Computed values

crystal; space group; case; functional; remark; result; lab value
zinc blende magnesium selenide; F-43m; -; PBEsol; -; "ρ 3.278 g/cm³; ⟨d_NN⟩ 2.571 Å; lattice constant a 5.937 Å; average nearest-neighbor distance at the 4-coordinate Mg site 2.571 Å"; MgSe (phase not stated): density = 4.21 g/cm³
germanium monosulfide; -; two-dimensional (2D) nanosheet, +2% biaxial strain in its plane; LAK; doubtful: it relaxed to a cell whose proportions differ from the given one's by over 8%; electron affinity 3.06 eV; -
BaCr2Fe2O7; R32; -; PBE+U; -; "lattice constant a 5.669 Å; unit-cell edge length c 25.69 Å"; -
AsCd2Cl; R3m; -; PBE+D3(BJ); -; volume per atom 29.2 Å3/atom; -
wurtzite gallium phosphide; -; -; GFN1-xTB (tight binding); -; bulk modulus 69 GPa; GaP (F-43m): bulk modulus = 91.43 GPa
Ga2N7Sc5; C2/m; -; PET-OMAD-S (machine-learned potential); without LO-TO splitting; top zone-centre optical mode 667 1/cm; -
2H-SiC; P63mc; -1% uniaxial strain along [1-100]; PBE; -; "strain-induced change in total energy 1.573 meV atom⁻¹; uniaxial stress (+ tensile, − compressive) -4.760 GPa"; -
TaMoSe2Te2; P-6m2; -; PBE+D3(BJ); -; computed E_gap 0.00 eV; -
HfO6SnSr2; Fm-3m; -; GW (G₀W₀@PBE); -; computed E_gap 5.33 eV; -
Cl6CsGe2Rb; Pm; -; PBEsol; doubtful; harmonic mean of the directional hole effective masses 2.125 m0; -
HfZr4CN4; R3m; +3% biaxial strain in the (0001) plane; PBE; -; "DOS near E_F (about ±0.2 eV) 0.311 states/eV per atom; strain-induced change in total energy 30.32 meV atom⁻¹; average in-plane stress (σ_xx + σ_yy)/2 (tensile > 0) 13.06 GPa"; -
Sc4C2Ge; R3m; -; LDA; -; formation energy -0.24 eV atom⁻¹; -